First-principles data

At the DFT (PBEsol) level, the (100) surface of Au5Cu (Cmmm) (9.8 Å film) (remark: doubtful) shows an electronic density of states near the Fermi level (within about 0.2 eV) of 0.368 states/eV per atom.
At the BEEF-vdW level, the (110) surface of TiNb2Cu (P4mm) (9.2 Å film) shows an electronic density of states near the Fermi level (within about 0.2 eV) of 1.090 states/eV per atom.